Relaxed structures from a DFT study of these cases:
- Ti on Si's site with added H near the interface of HfO2/SiO2 on Si0.75Ge0.25(001) strained to Si
- Ti on Si's site near the interface of HfO2/SiO2 on Si0.75Ge0.25(001) strained to Si

They can include metastable forms and reference structures, such as a clean host or a free molecule. Learned potentials proposed many of the starting structures, and made any amorphous part.

A periodic cell (Ge22H4Hf33O130Si99Ti, charge +2), relaxed in r2SCAN:
289
Lattice="10.8885 0 0 0 10.8885 0 1.0626 -0.3853 38.1647" pbc="T T T"
O 2.843 2.778 0.115
Si 4.049 3.877 0.183
Si 2.006 7.06 0.248
O 8.32 8.143 0.164
Si 9.481 9.281 0.161
Si 4.085 9.401 0.239
Si 1.592 1.761 0.297
Si 7.51 1.808 0.438
Si 9.157 3.582 0.442
Si 7.213 6.982 0.368
Ge 2.837 0.063 1.528
Si 0.257 8.15 1.475
Si 8.521 0.066 1.616
Si 5.689 2.788 1.577
Si 3.072 5.517 1.624
Ge 5.596 8.193 1.621
Ge 8.316 5.385 1.722
Ge 0.063 2.767 1.762
Si 4.309 1.391 2.894
Si 9.822 6.799 2.917
Si 1.523 9.529 2.942
Ge 7.029 9.627 2.937
Ge 1.564 4.222 2.965
Si 6.915 4.093 3.106
Si 4.335 6.816 3.085
Si 9.764 1.301 3.158
Ge 2.945 2.744 4.347
Ge 8.415 8.166 4.337
Si 5.621 0.06 4.36
Si 8.34 2.721 4.414
Si 0.197 5.513 4.425
Si 2.911 8.21 4.355
Si 0.263 -0.04 4.452
Si 5.652 5.475 4.49
Si 6.986 1.37 5.743
Si 9.724 4.103 5.749
Si 1.568 6.859 5.734
Si 4.285 9.567 5.731
Si 1.596 1.372 5.771
Si 4.265 4.116 5.768
Si 7.046 6.827 5.785
Si 9.754 9.523 5.756
Ge 8.368 0 7.145
Si 0.208 2.739 7.119
Ge 5.616 2.723 7.147
Si 5.661 8.205 7.113
Si 2.966 0.046 7.155
Ge 2.903 5.488 7.166
Si 8.412 5.481 7.161
Ge 11.074 8.152 7.182
Si 9.774 1.371 8.501
Si 1.511 4.106 8.515
Ge 7.005 4.131 8.523
Si 4.321 6.864 8.501
Si 7.013 9.501 8.527
Ge 1.578 9.574 8.541
Si 4.29 1.369 8.568
Si 9.721 6.8 8.598
Si 5.69 -0.014 9.891
Si 11.056 0.009 9.945
Ge 8.395 2.708 9.929
Si 2.91 2.794 9.861
Si 5.635 5.518 9.907
Si 11.09 5.447 9.963
Ge 2.967 8.183 9.98
Si 8.361 8.179 9.961
Si 1.583 1.397 11.163
Si 4.214 4.216 11.226
Si 7.091 1.233 11.288
Si 9.702 4.11 11.302
Si 1.547 6.818 11.34
Si 6.988 6.818 11.303
Si 4.389 9.565 11.303
Si 9.703 9.536 11.371
Ge 3.028 0.15 12.592
Ge 11.061 2.648 12.589
Ti 5.628 2.708 12.685
Si 2.961 5.537 12.717
Si 11.096 8.182 12.721
Si 8.339 -0.044 12.834
Ge 8.304 5.435 12.758
Ge 5.685 8.179 12.787
Ge 1.579 4.061 13.904
Si 1.673 9.603 13.901
Si 9.759 1.308 14.088
Si 9.741 6.823 14.115
Si 4.235 6.881 14.2
Si 4.344 1.299 14.311
Si 6.977 4.077 14.312
Ge 7.029 9.512 14.38
Si 0.529 0.159 15.344
Si 2.604 2.489 15.315
Si 10.958 5.206 15.289
Si 8.753 2.964 15.409
Si 3.233 8.705 15.404
Si 5.842 5.776 15.53
Si 5.046 10.316 15.532
Si 8.262 7.837 15.678
O 1.478 1.408 15.795
O 9.9 4.064 15.849
O 7.02 6.823 15.943
H 0.853 5.845 16.365
O 3.015 3.339 16.619
O 8.217 2.163 16.715
O 11.176 10.186 16.709
O 2.426 8.569 16.842
O 5.075 5.439 16.915
H 5.339 10.676 16.947
O 8.921 8.09 17.145
Si 1.259 9.326 17.721
O 6.473 3.565 17.984
O 10.02 5.901 18.146
Si 7.843 2.719 18.204
Si 2.572 3.384 18.184
O 1.051 3.981 18.277
Si 5.308 4.646 18.309
Si 9.773 7.482 18.409
O 11.205 8.235 18.438
O 9.207 3.475 18.686
O 2.672 1.889 18.753
O 3.826 4.205 18.828
O 1.98 10.26 18.813
Si 10.483 4.498 18.852
O 7.384 1.522 19.153
O 5.966 5.557 19.462
Si 2.06 0.738 19.701
O 8.966 7.71 19.81
O 11.439 1.24 20.039
O 6.642 10.062 20.139
Si 7.504 0.535 20.425
O 10.707 4.776 20.407
O 9.106 0.258 20.563
O 2.921 0.542 21.039
Si 6.383 5.178 20.99
Si 10.367 1.017 21.208
O 7.822 4.509 21.244
Si 9.176 7.981 21.407
Hf 5.98 8.796 21.488
O 5.272 4.144 21.594
O 6.38 6.655 21.676
O 10.36 8.94 21.719
O 7.066 1.191 21.82
O 3.236 5.737 21.817
O 10.019 2.408 22.04
Hf 9.696 4.449 22.019
O 4.131 8.21 22.025
O 7.843 8.574 22.23
O 2.844 3.117 22.317
O 9.302 6.573 22.257
O 1.533 7.679 22.301
Si 3.874 4.346 22.35
O 11.009 0.261 22.491
Si 2.997 7.166 22.522
O 5.36 10.273 22.741
Hf 3.142 1.014 22.958
O 11.281 4.802 23.308
Hf 0.677 9.214 23.276
O 2.564 9.936 23.446
Hf 7.565 6.634 23.511
Hf 6.564 0.832 23.709
O 4.892 1.949 23.75
O 1.574 1.793 23.884
O 3.823 4.582 24.006
O 6.456 4.997 23.974
Hf 10.419 1.519 24.115
O 8.846 4.85 24.11
O 8.395 1.972 24.161
O 3.33 7.191 24.198
O 5.859 7.607 24.197
Hf 1.831 3.809 24.331
Hf 4.415 9.179 24.29
O 11.449 7.81 24.812
Hf 10.418 6.018 24.896
O 10.62 10.582 24.887
O 8.722 7.444 24.954
Hf 5.02 5.907 25.136
O 6.201 10.128 25.053
O 3.698 0.321 25.207
Hf 7.487 3.592 25.168
O 10.984 3.056 25.41
O 1.365 5.461 25.628
O 6.569 1.653 25.71
Hf 4.528 2.188 25.88
O 2.7 2.992 26.055
O 5.572 3.997 26.084
Hf 2.139 7.3 26.162
O 3.698 8.755 26.188
O 6.686 6.253 26.473
O 3.744 6.008 26.663
O 8.585 9.752 26.68
O 9.774 5.973 26.768
Hf 6.801 -0.268 26.917
Hf 8.28 7.571 26.943
Hf 10.503 10.403 26.939
O 1.435 0.759 27.004
O 1.26 9.101 27.02
O 7.979 3.738 27.061
Hf 3 10.459 27.054
O 9.906 1.436 27.182
Hf 0.919 2.698 27.305
O 4.671 0.871 27.508
O 6.482 8.787 27.71
Hf 6.49 4.897 28.041
O 1.921 6.881 28.224
O 9.955 7.923 28.178
O 7.249 1.108 28.35
O 10.372 3.89 28.36
Hf 8.857 2.474 28.523
O 2.222 3.769 28.474
O 4.884 3.643 28.602
Hf 3.358 5.452 28.638
O 8.004 6.149 28.704
Hf 9.936 5.833 28.898
O 5.204 6.364 29.002
O 2.75 9.695 29.012
O 10.6 10.314 29.026
Hf 0.817 8.493 29.121
Hf 5.578 1.859 29.345
O 0.906 1.844 29.505
Hf 5.752 8.3 29.536
O 7.276 3.446 29.554
O 5.386 10.448 29.802
O 3.714 1.48 30.058
Hf 2.341 2.944 30.345
O 11.047 6.92 30.273
O 9.254 1.859 30.429
O 2.887 5.095 30.533
O 7.37 8.182 30.519
Hf 10.88 0.47 30.729
Hf 3.584 10.333 30.659
O 9.515 4.642 30.892
O 4.384 8.44 31.042
O 0.912 9.343 31.035
O 5.839 2.472 31.389
Hf 7.909 3.217 31.532
O 1.931 0.836 31.759
O 1.04 3.669 31.802
Si 10.56 4.483 32.101
Si 7.692 8.39 32.085
O 3.485 3.36 32.223
O 7.06 4.905 32.224
Hf 11.143 7.844 32.264
O 9.866 0.07 32.43
O 2.372 7.192 32.414
O 9.151 7.833 32.373
O 7.436 9.938 32.458
Hf 2.493 5.164 32.589
Si 4.816 2.578 32.653
O 7.793 1.696 32.803
O 11.212 5.792 32.776
O 6.481 7.573 32.904
O 3.206 9.818 32.857
Si 8.39 0.227 33.059
Si 2.737 0.454 33.137
O 4.246 1.107 33.067
O 4.706 5.921 33.092
Hf 4.041 7.932 33.089
O 9.746 3.564 33.21
Si 6.354 5.92 33.224
O 5.428 3.306 33.988
O 11.202 8.695 34.075
O 1.915 0.76 34.464
O 2.41 5.162 34.569
O 7.169 5.822 34.648
O 8.247 0.036 34.692
Si 9.964 3.415 34.855
O 3.405 7.587 34.972
O 11.489 2.871 35.221
O 8.785 2.486 35.433
O 9.624 4.889 35.423
O 9.253 7.451 35.407
O 3.475 2.53 35.504
Si 5.1 2.783 35.498
Si 10.757 8.113 35.49
Si 1.941 1.953 35.558
Si 8.478 6.04 35.58
Si 2.426 6.423 35.565
Si 7.791 1.22 35.679
O 6.18 1.558 35.675
O 11.816 6.964 35.91
O 10.8 9.204 36.747
O 5.432 3.787 36.761
O 1.841 1.271 37.042
O 2.848 5.843 37.048
O 7.866 5.972 37.101
O 8.106 0.742 37.198
H 5.8 9.59 37.202
H 10.758 3.669 37.322
O 4.036 7.91 37.967

A periodic cell (Ge22H4Hf33O130Si99Ti, charge -2, net moment 2 μB), relaxed in r2SCAN:
289
Lattice="10.8885 0 0 0 10.8885 0 1.0626 -0.3853 38.1647" pbc="T T T"
O 2.845 2.778 0.069
O 8.315 8.144 0.116
Si 4.048 3.879 0.209
Si 9.476 9.284 0.187
Si 1.598 1.76 0.324
Si 2.003 7.073 0.284
Si 4.08 9.4 0.277
Si 7.206 6.992 0.396
Si 7.506 1.81 0.473
Si 9.15 3.579 0.479
Ge 2.835 0.068 1.534
Si 0.248 8.153 1.483
Si 8.518 0.061 1.624
Si 5.681 2.788 1.582
Si 3.071 5.518 1.628
Ge 5.595 8.191 1.63
Ge 8.308 5.399 1.722
Ge 0.073 2.763 1.764
Si 4.309 1.393 2.92
Si 9.818 6.801 2.947
Ge 1.566 4.221 2.993
Si 1.524 9.529 2.958
Ge 7.031 9.624 2.966
Si 6.915 4.092 3.114
Si 4.338 6.811 3.102
Si 9.77 1.297 3.167
Ge 2.948 2.745 4.345
Ge 8.416 8.167 4.34
Si 5.624 0.062 4.358
Si 8.342 2.717 4.41
Si 0.208 5.52 4.424
Si 2.913 8.206 4.359
Si 0.264 -0.043 4.46
Si 5.654 5.468 4.496
Si 4.29 9.568 5.737
Si 1.603 1.371 5.781
Si 6.99 1.37 5.756
Si 4.265 4.112 5.787
Si 9.729 4.103 5.752
Si 7.05 6.822 5.796
Si 1.572 6.861 5.755
Si 9.755 9.521 5.776
Ge 8.375 0.002 7.146
Si 0.211 2.737 7.108
Ge 5.622 2.721 7.144
Si 5.664 8.203 7.103
Si 2.971 0.044 7.155
Ge 2.91 5.49 7.168
Si 8.418 5.478 7.161
Ge 11.08 8.151 7.184
Si 9.786 1.377 8.509
Si 1.512 4.1 8.517
Ge 7.014 4.128 8.533
Si 4.331 6.871 8.509
Si 7.014 9.495 8.526
Si 4.298 1.363 8.575
Si 9.729 6.796 8.611
Ge 1.584 9.572 8.558
Si 2.919 2.797 9.849
Si 5.708 -0.018 9.882
Si 11.067 0.013 9.941
Ge 8.394 2.691 9.917
Si 5.635 5.518 9.887
Si 11.095 5.439 9.969
Ge 2.979 8.185 9.982
Si 8.364 8.176 9.962
Si 1.603 1.396 11.172
Si 4.249 4.191 11.208
Si 7.053 1.267 11.29
Si 9.7 4.094 11.309
Si 6.991 6.805 11.308
Si 4.399 9.579 11.315
Si 1.561 6.811 11.354
Si 9.708 9.543 11.378
Ge 3.053 0.161 12.593
Ge 11.074 2.647 12.568
Ti 5.652 2.743 12.733
Ge 8.308 5.422 12.745
Si 2.998 5.516 12.692
Si 11.105 8.186 12.725
Si 8.329 -0.014 12.806
Ge 5.693 8.175 12.768
Ge 1.625 4.033 13.893
Si 1.688 9.613 13.908
Si 9.763 1.314 14.084
Si 9.75 6.805 14.109
Si 4.26 6.858 14.197
Si 4.358 1.289 14.328
Si 7.023 4.099 14.363
Ge 7.046 9.52 14.362
Si 0.532 0.165 15.34
Si 2.623 2.446 15.311
Si 11.001 5.195 15.257
Si 8.799 2.992 15.405
Si 3.253 8.687 15.385
Si 5.89 5.793 15.532
Si 5.051 10.291 15.519
Si 8.277 7.853 15.652
O 1.444 1.431 15.834
O 9.979 4.049 15.895
O 7.004 6.899 16.002
H 0.893 5.856 16.329
O 3.031 3.315 16.625
O 8.278 2.167 16.726
O 11.199 10.198 16.733
O 5.111 5.448 16.931
O 2.457 8.575 16.855
H 5.338 10.599 16.951
O 8.966 8.088 17.131
Si 1.291 9.334 17.719
O 6.497 3.547 18.011
Si 7.876 2.708 18.194
Si 2.605 3.36 18.18
O 10.066 5.893 18.155
O 1.084 3.953 18.317
Si 5.332 4.636 18.3
Si 9.812 7.479 18.381
O 11.237 8.24 18.455
O 9.222 3.473 18.73
O 2.72 1.877 18.785
O 3.854 4.193 18.833
Si 10.513 4.486 18.85
O 2.004 10.248 18.852
O 7.41 1.505 19.145
O 5.986 5.529 19.483
Si 2.115 0.727 19.734
O 8.992 7.675 19.796
O 0.611 1.245 20.087
O 6.691 10.017 20.105
Si 7.565 0.486 20.379
O 10.726 4.771 20.416
O 9.171 0.217 20.476
Si 6.398 5.147 21.003
O 2.959 0.545 21.087
Si 10.381 0.993 21.198
O 7.837 4.498 21.295
Si 9.212 7.944 21.385
Hf 6.014 8.761 21.455
O 5.289 4.119 21.62
O 6.386 6.628 21.691
O 10.403 8.895 21.691
O 7.182 1.107 21.807
O 3.271 5.71 21.866
O 10.011 2.381 22.029
Hf 9.738 4.425 22.025
O 4.154 8.191 22.047
O 7.875 8.54 22.205
O 2.843 3.114 22.331
O 9.337 6.552 22.267
O 1.554 7.648 22.312
Si 3.899 4.314 22.39
O 10.935 0.216 22.508
Si 3.019 7.146 22.54
O 5.445 10.208 22.72
Hf 3.165 1.064 23.029
O 11.297 4.757 23.338
Hf 0.692 9.2 23.267
O 2.566 9.918 23.44
Hf 7.588 6.611 23.503
O 5.034 1.937 23.619
Hf 6.632 0.791 23.684
O 1.495 1.771 23.865
O 6.462 4.993 24
Hf 10.395 1.498 24.12
O 3.874 4.526 24.057
O 8.851 4.848 24.132
O 8.394 1.987 24.159
O 3.346 7.17 24.214
O 5.878 7.592 24.201
Hf 4.427 9.168 24.251
Hf 1.863 3.724 24.389
O 11.455 7.8 24.805
Hf 10.444 5.994 24.896
O 10.599 10.563 24.907
O 8.722 7.448 24.952
O 3.694 0.35 25.134
O 6.169 10.12 25.061
Hf 7.474 3.58 25.174
Hf 5.032 5.921 25.156
O 10.957 3.037 25.448
O 6.554 1.656 25.687
Hf 4.465 2.261 25.69
O 1.375 5.465 25.651
O 5.577 4.028 26.136
O 2.641 3.005 26.183
Hf 2.139 7.314 26.167
O 3.683 8.788 26.163
O 6.674 6.295 26.493
O 3.753 6.037 26.687
O 8.538 9.785 26.684
O 9.776 5.996 26.774
Hf 6.729 -0.217 26.908
Hf 8.266 7.607 26.929
Hf 10.471 10.39 26.946
O 1.399 0.757 27.009
O 1.246 9.109 27.017
Hf 3.006 10.514 27.009
O 7.971 3.761 27.065
O 9.873 1.425 27.216
Hf 0.892 2.702 27.339
O 4.655 0.89 27.466
O 6.448 8.822 27.714
Hf 6.471 4.923 28.042
O 1.917 6.908 28.235
O 9.949 7.974 28.154
O 7.212 1.139 28.36
O 10.334 3.907 28.38
Hf 8.824 2.491 28.519
O 2.148 3.84 28.531
O 4.837 3.722 28.659
Hf 3.355 5.474 28.658
O 7.999 6.178 28.704
Hf 9.925 5.86 28.881
O 5.2 6.406 29.017
O 2.744 9.727 28.983
O 10.59 10.331 29.047
Hf 0.82 8.518 29.113
Hf 5.523 1.893 29.303
O 0.897 1.865 29.518
O 7.248 3.477 29.549
Hf 5.731 8.341 29.532
O 5.352 10.486 29.808
O 3.676 1.507 30.044
O 11.024 6.956 30.265
O 9.238 1.883 30.428
Hf 2.326 2.983 30.361
O 7.353 8.225 30.513
O 2.896 5.14 30.564
Hf 3.545 10.357 30.649
Hf 10.866 0.495 30.731
O 9.492 4.665 30.907
O 4.356 8.47 31.04
O 0.938 9.367 31.035
O 5.81 2.497 31.377
Hf 7.882 3.239 31.52
O 1.916 0.861 31.768
O 1.021 3.7 31.81
Si 10.536 4.508 32.114
Si 7.68 8.417 32.079
O 3.467 3.38 32.237
O 7.04 4.927 32.222
Hf 11.138 7.875 32.269
O 9.846 0.086 32.427
O 2.355 7.217 32.424
O 9.143 7.866 32.354
O 7.419 9.961 32.465
Hf 2.475 5.188 32.607
Si 4.805 2.6 32.657
O 7.776 1.716 32.785
O 11.195 5.822 32.776
O 6.475 7.594 32.898
O 3.188 9.84 32.864
Si 8.374 0.253 33.064
Si 2.727 0.477 33.143
O 4.237 1.123 33.055
O 4.699 5.949 33.099
Hf 4.025 7.956 33.096
O 9.739 3.585 33.225
Si 6.348 5.943 33.231
O 5.421 3.319 33.991
O 11.178 8.721 34.074
O 1.904 0.781 34.467
O 2.413 5.191 34.577
O 7.168 5.844 34.645
O 8.237 0.066 34.691
Si 9.959 3.436 34.876
O 3.395 7.612 34.968
O 11.487 2.886 35.217
O 8.77 2.507 35.423
O 9.617 4.913 35.426
O 9.241 7.47 35.388
O 3.467 2.549 35.481
Si 5.094 2.802 35.516
Si 10.741 8.139 35.503
Si 1.937 1.964 35.581
Si 8.468 6.063 35.604
Si 2.421 6.448 35.588
Si 7.785 1.238 35.703
O 6.173 1.569 35.665
O 11.802 6.979 35.88
O 5.431 3.801 36.765
O 10.798 9.217 36.753
O 1.848 1.272 37.045
O 2.835 5.872 37.058
O 7.85 5.993 37.106
O 8.113 0.76 37.203
H 5.799 9.585 37.235
H 10.72 3.632 37.331
O 4.032 7.915 37.961

A periodic cell (Ge22H4Hf33O130Si99Ti, charge -4), relaxed in r2SCAN:
289
Lattice="10.8885 0 0 0 10.8885 0 1.0626 -0.3853 38.1647" pbc="T T T"
O 2.845 2.771 0.076
O 8.316 8.131 0.13
Si 4.051 3.872 0.22
Si 9.481 9.268 0.207
Si 1.603 1.748 0.337
Si 2.008 7.057 0.288
Si 4.08 9.39 0.281
Si 7.208 6.979 0.415
Si 7.503 1.794 0.478
Si 9.146 3.563 0.49
Ge 2.839 0.059 1.544
Si 0.256 8.135 1.494
Si 8.519 0.056 1.631
Si 5.686 2.777 1.588
Si 3.072 5.513 1.639
Ge 5.596 8.186 1.637
Ge 8.312 5.387 1.737
Ge 0.075 2.756 1.769
Si 4.315 1.386 2.925
Ge 1.564 4.217 2.999
Si 9.821 6.791 2.956
Si 1.527 9.519 2.964
Ge 7.031 9.623 2.972
Si 6.915 4.081 3.12
Si 4.338 6.809 3.109
Si 9.769 1.293 3.171
Ge 2.947 2.736 4.344
Ge 8.414 8.158 4.342
Si 5.626 0.059 4.36
Si 8.342 2.711 4.409
Si 0.207 5.512 4.431
Si 2.915 8.201 4.362
Si 0.269 -0.044 4.456
Si 5.658 5.469 4.493
Si 4.29 9.569 5.747
Si 1.598 1.368 5.787
Si 6.989 1.368 5.757
Si 4.268 4.112 5.779
Si 9.725 4.099 5.763
Si 7.045 6.819 5.806
Si 1.569 6.859 5.756
Si 9.757 9.522 5.773
Ge 8.378 0.004 7.141
Si 0.212 2.736 7.108
Ge 5.62 2.724 7.139
Si 5.663 8.2 7.111
Si 2.965 0.047 7.159
Ge 2.913 5.49 7.16
Si 8.41 5.48 7.165
Ge 11.078 8.154 7.181
Si 9.794 1.373 8.501
Si 1.506 4.108 8.503
Ge 7.006 4.13 8.532
Si 4.335 6.86 8.51
Si 7.009 9.505 8.521
Si 4.295 1.367 8.568
Si 9.726 6.8 8.601
Ge 1.581 9.573 8.557
Si 2.919 2.81 9.837
Si 5.707 -0.005 9.878
Si 11.068 0.016 9.933
Ge 8.386 2.682 9.911
Si 5.633 5.512 9.895
Si 11.093 5.445 9.955
Ge 2.98 8.18 9.98
Si 8.362 8.185 9.953
Si 1.6 1.409 11.157
Si 4.25 4.181 11.228
Si 7.046 1.272 11.313
Si 9.695 4.103 11.293
Si 6.989 6.815 11.3
Si 4.401 9.586 11.308
Si 1.557 6.808 11.353
Si 9.704 9.551 11.375
Ge 11.064 2.655 12.55
Ge 3.058 0.182 12.571
Ti 5.633 2.724 12.715
Ge 8.314 5.438 12.728
Si 2.992 5.516 12.69
Si 11.105 8.194 12.712
Si 8.322 -0.015 12.809
Ge 5.69 8.182 12.759
Ge 1.607 4.036 13.883
Si 1.688 9.631 13.877
Si 9.753 1.329 14.069
Si 9.748 6.825 14.104
Si 4.255 6.862 14.18
Si 4.352 1.299 14.322
Si 7 4.111 14.308
Ge 7.035 9.523 14.364
Si 10.986 5.204 15.247
Si 0.522 0.173 15.31
Si 2.605 2.453 15.302
Si 8.77 3.014 15.374
Si 3.241 8.687 15.356
Si 5.881 5.79 15.518
Si 5.037 10.294 15.516
Si 8.266 7.86 15.654
O 1.44 1.424 15.839
O 9.947 4.069 15.879
O 7.01 6.879 15.991
H 0.874 5.851 16.329
O 2.999 3.349 16.605
O 8.223 2.21 16.697
O 11.165 10.178 16.682
O 2.42 8.547 16.81
O 5.113 5.441 16.921
H 5.315 10.596 16.952
O 8.932 8.105 17.145
Si 1.265 9.322 17.667
O 6.479 3.566 18.076
Si 7.861 2.724 18.185
Si 2.58 3.395 18.16
O 10.033 5.914 18.157
O 1.063 3.992 18.312
Si 5.314 4.669 18.316
Si 9.785 7.501 18.394
O 11.217 8.253 18.439
O 2.681 1.904 18.746
O 9.215 3.48 18.704
O 3.83 4.213 18.822
Si 10.487 4.509 18.847
O 1.993 10.265 18.761
O 7.451 1.481 19.105
O 5.932 5.591 19.493
Si 2.071 0.729 19.654
O 8.996 7.712 19.816
O 11.444 1.214 20.009
O 6.649 10.043 20.095
Si 7.535 0.495 20.372
O 10.678 4.778 20.414
O 9.131 0.194 20.546
O 2.928 0.536 20.996
Si 6.332 5.191 21.017
Si 10.383 0.978 21.183
O 7.773 4.509 21.24
Si 9.168 7.961 21.421
O 4.084 8.146 21.391
Hf 5.913 8.827 21.459
O 5.245 4.121 21.602
O 3.2 5.71 21.736
O 7.086 1.169 21.755
O 6.315 6.638 21.759
O 10.352 8.901 21.79
O 10.005 2.371 21.995
Hf 9.643 4.418 21.995
O 7.819 8.53 22.207
O 2.793 3.122 22.292
Si 3.826 4.348 22.318
O 9.293 6.542 22.263
Si 3.115 7.23 22.314
O 1.614 7.72 22.252
O 11.035 0.239 22.468
O 5.294 10.244 22.744
Hf 3.162 0.948 22.922
O 11.221 4.755 23.278
Hf 0.76 9.188 23.273
Hf 7.552 6.667 23.532
O 2.622 9.945 23.456
Hf 6.587 0.882 23.653
O 4.867 1.949 23.675
O 1.585 1.759 23.868
O 3.605 7.243 23.916
O 3.788 4.58 23.983
O 6.406 5.036 23.986
Hf 10.423 1.502 24.084
O 8.391 2.017 24.13
O 8.8 4.849 24.113
Hf 1.807 3.784 24.27
O 5.973 7.682 24.36
Hf 4.61 9.292 24.571
Hf 10.39 6.002 24.848
O 11.449 7.794 24.784
O 6.516 10.191 24.931
O 10.646 10.602 24.903
O 8.764 7.435 24.955
Hf 4.959 5.96 25.099
O 3.766 0.345 25.233
Hf 7.429 3.613 25.169
O 10.975 3.016 25.386
O 1.351 5.433 25.544
O 6.507 1.73 25.645
Hf 4.473 2.237 25.815
O 2.651 3.041 26.032
O 3.361 8.659 26.044
O 5.519 4.047 26.109
Hf 1.964 7.244 26.273
O 6.696 6.261 26.474
O 3.679 6.058 26.658
O 8.596 9.726 26.713
O 9.875 6.002 26.768
Hf 8.31 7.614 26.95
Hf 10.46 10.403 26.941
Hf 6.572 10.6 26.898
O 1.526 0.75 27.067
O 7.963 3.738 27.053
O 1.148 9.061 27.123
Hf 3.11 10.38 27.07
O 9.947 1.447 27.202
Hf 0.934 2.657 27.279
O 4.674 1.091 27.522
O 6.64 8.705 27.768
Hf 6.494 4.945 28.022
O 7.232 1.118 28.324
O 1.804 6.793 28.291
O 9.913 7.893 28.274
O 10.368 3.87 28.367
Hf 8.83 2.458 28.5
O 2.228 3.735 28.487
Hf 3.369 5.425 28.643
O 4.869 3.766 28.677
O 8.033 6.097 28.716
Hf 9.968 5.819 28.901
O 5.179 6.417 28.986
O 2.751 9.639 29.049
O 10.556 10.319 29.069
Hf 11.653 8.502 29.17
Hf 5.568 1.909 29.279
O 7.262 3.446 29.547
Hf 5.773 8.321 29.515
O 0.898 1.84 29.558
O 5.379 10.446 29.73
O 3.731 1.482 30.082
O 11.019 6.916 30.343
O 9.226 1.858 30.427
Hf 2.342 2.931 30.358
O 2.875 5.1 30.542
O 7.352 8.142 30.564
Hf 10.854 0.478 30.745
Hf 3.602 10.335 30.657
O 9.513 4.627 30.925
O 4.427 8.475 31.084
O 0.872 9.353 31.084
O 5.825 2.509 31.392
Hf 7.888 3.221 31.512
O 1.938 0.834 31.773
O 1.04 3.672 31.822
Si 10.555 4.471 32.134
Si 7.677 8.393 32.115
O 3.477 3.365 32.246
O 7.071 4.926 32.234
Hf 11.13 7.839 32.298
O 2.371 7.196 32.418
O 9.138 7.854 32.422
O 9.848 0.1 32.466
O 7.422 9.952 32.454
Hf 2.482 5.165 32.598
Si 4.818 2.591 32.664
O 7.767 1.709 32.8
O 11.206 5.782 32.814
O 3.211 9.822 32.876
O 6.481 7.587 32.964
Si 8.366 0.246 33.072
Si 2.746 0.459 33.146
O 4.256 1.112 33.07
O 4.715 5.925 33.097
Hf 4.042 7.934 33.098
O 9.757 3.548 33.244
Si 6.362 5.923 33.25
O 5.425 3.314 34.004
O 11.195 8.698 34.105
O 1.922 0.762 34.472
O 2.432 5.171 34.574
O 8.208 0.04 34.698
O 7.174 5.808 34.669
Si 9.967 3.405 34.891
O 3.405 7.592 34.977
O 11.495 2.859 35.236
O 8.778 2.472 35.436
O 9.62 4.88 35.445
O 9.254 7.437 35.412
O 3.471 2.537 35.492
Si 5.095 2.796 35.526
Si 10.755 8.109 35.525
Si 1.947 1.94 35.591
Si 8.475 6.033 35.624
Si 2.436 6.423 35.59
Si 7.778 1.215 35.714
O 6.169 1.56 35.679
O 11.814 6.944 35.896
O 5.431 3.796 36.773
O 10.81 9.19 36.771
O 1.861 1.245 37.053
O 2.854 5.85 37.06
O 7.857 5.97 37.126
O 8.104 0.731 37.211
H 5.794 9.572 37.234
H 10.716 3.619 37.342
O 4.031 7.906 37.963
